Calculations on an S atom (in ClOS; bonded to O and Cl) of reacted SOCl2 (split into ClOS (on Si) and Cl (on Si)) on H–Si(111) (one Si–H bond per top-layer atom) (adsorption density 0.87 nm⁻²) with r2SCAN ΔSCF on r2SCAN+rVV10 geometries (remark: not checked against measurements; other products may be lower) yield an initial-state effect on the sulfur 2p3/2 binding-energy shift with respect to S bound to O and 2 Cl in gas-phase SOCl<sub>2</sub> of -2.96 eV.